DFT results

formula & case & functional & remark & result \\
\hline
clean ruthenium (0001) surface & reaction RuO4 → RuO3* + O* at a full inhibitor layer of benzotriazole (bound by benzotriazole → C6H5N3*; 1.9 per nm²), 1.57 nm² supercell, gas pressure 10 Pa & transition-state theory on rev-vdW-DF2//r2SCAN+rVV10 & not checked against measurements; from a constrained structure, not a true saddle; its electronic state is in doubt; with estimated vibrations & log10(r$_{net}$ / s⁻¹) per site at 150 °C, competing reactions neglected 4.3; log10(r$_{net}$ / s⁻¹) per site at 250 °C, competing reactions neglected 4.3; log10(r$_{net}$ / s⁻¹) per site at 350 °C, competing reactions neglected 4.2 \\
amorphous Si3N4 with 4.3 NH2 and 4.3 NH per nm² & reaction [C5H7O2]* + Ru(EtCp)2 → EtCp* + [C5H7O2]Ru(EtCp) (Ru(EtCp)2 = bis(ethylcyclopentadienyl)ruthenium) at a full inhibitor layer of acetylacetone (enol) (bound by Hacac + NH2* → C5H7O2* + NH3; 3.4 per nm²), less one molecule per cell,, 1.16 nm² cell, gas at 10 Pa & transition-state theory on optB88-vdW//r2SCAN+rVV10 & not checked against measurements; from a constrained structure, not a true saddle; its edge-sharing tetrahedra may be unusually reactive; one patch of a glass that a learned potential made; the final products' energy is unknown; the slab has a lower form; with estimated vibrations & log10(r$_{net}$ / s⁻¹) per site at 150 °C, competing reactions neglected -65.2; log10(r$_{net}$ / s⁻¹) per site at 250 °C, competing reactions neglected -53.1; log10(r$_{net}$ / s⁻¹) per site at 350 °C, competing reactions neglected -44.8 \\
a-SiO$_2$ slab with 4.1 surface OH per nm² & reaction O-H* + HfCp(OMe)3 → O-Hf(C5H5)(OMe)2* + MeOH (HfCp(OMe)3 = (cyclopentadienyl)trimethoxohafnium) at a full inhibitor layer of acetic acid (bound by AcOH + OH* → C2H3O2* + H2O; 3.4 per nm²), less one molecule per cell,, 1.45 nm² supercell, gas pressure 10 Pa & transition-state theory on HSE06-D3(BJ)//r2SCAN+rVV10 & not checked against measurements; one patch of a glass that a learned potential made; the slab has a lower form; with estimated vibrations & log10(r$_{net}$ / s⁻¹) per site at 150 °C, competing reactions neglected 2.4; log10(r$_{net}$ / s⁻¹) per site at 250 °C, competing reactions neglected 1.0; log10(r$_{net}$ / s⁻¹) per site at 350 °C, competing reactions neglected 0.1 \\
a-HfO$_2$ slab with 6.7 surface OH per nm² & reaction O-H* + HfCpCl3 → O-HfCl3* + CpH (HfCpCl3 = trichloro(cyclopentadienyl)hafnium), 1.19 nm² supercell, gas pressure 10 Pa & transition-state theory on HSE06-D3(BJ)//r2SCAN+rVV10 & r2SCAN+rVV10 missed its lab check on sticking probabilities; one patch of a glass that a learned potential made & log10(r$_{net}$ / s⁻¹) per site at 150 °C, competing reactions neglected 0.5; log10(r$_{net}$ / s⁻¹) per site at 250 °C, competing reactions neglected 2.9; log10(r$_{net}$ / s⁻¹) per site at 350 °C, competing reactions neglected 3.9; log10(r$_{net}$ / s⁻¹) per site at 450 °C, competing reactions neglected 4.0 \\
a-Al$_2$O$_3$ slab with 7.2 surface OH per nm² & reaction O-H* + MoCp2H2 → O-MoH2(C5H5)* + CpH (MoCp2H2 = bis(cyclopentadienyl)dihydridomolybdenum) at a full inhibitor layer of aniline (bound by aniline + OH* → C6H6N* + H2O; 4.5 per nm²), less one molecule per cell,, 1.11 nm² supercell, gas pressure 10 Pa & transition-state theory on rev-vdW-DF2//r2SCAN+rVV10 & not checked against measurements; from a constrained structure, not a true saddle; one patch of a glass that a learned potential made; the final products' energy is unknown; the slab has a lower form; with estimated vibrations & log10(r$_{net}$ / s⁻¹) per site at 150 °C, competing reactions neglected -66.9; log10(r$_{net}$ / s⁻¹) per site at 250 °C, competing reactions neglected -54.3; log10(r$_{net}$ / s⁻¹) per site at 350 °C, competing reactions neglected -45.7 \\
bare W(110) & reaction Mo(cht)(CO)3 → C10H7MoO3* + H* (by C-H scission; Mo(cht)(CO)3 = tricarbonyl(cycloheptatriene)molybdenum) at a full inhibitor layer of acetic acid (bound by AcOH → C2H3O2* + ½ H2; 7.4 per nm²), 1.48 nm² cell, gas at 10 Pa & transition-state theory on rev-vdW-DF2//r2SCAN+rVV10 & not checked against measurements; from a constrained structure, not a true saddle; the final products' energy is unknown; the inhibitors move aside, over an unknown barrier; with estimated vibrations & log10(r$_{net}$ / s⁻¹) per site at 150 °C, competing reactions neglected -84.2; log10(r$_{net}$ / s⁻¹) per site at 250 °C, competing reactions neglected -69.0; log10(r$_{net}$ / s⁻¹) per site at 350 °C, competing reactions neglected -58.7 \\
bare TiN(100) & reaction [C6H18NSi2]* + Ru(EtCp)2 → EtCp* + [C6H18NSi2]Ru(EtCp) (Ru(EtCp)2 = bis(ethylcyclopentadienyl)ruthenium) at a full inhibitor layer of hexamethyldisilazane (bound by SiMe3(NHSiMe3) → Si2C6H18N* + ½ H2; 1.7 per nm²), 1.78 nm² cell, gas at 10 Pa & transition-state theory on rev-vdW-DF2//r2SCAN+rVV10 & not checked against measurements; from a constrained structure, not a true saddle; its electronic state is in doubt; the final products' energy is unknown; with estimated vibrations & log10(r$_{net}$ / s⁻¹) per site at 150 °C, competing reactions neglected -65.9; log10(r$_{net}$ / s⁻¹) per site at 250 °C, competing reactions neglected -53.5; log10(r$_{net}$ / s⁻¹) per site at 350 °C, competing reactions neglected -45.0 \\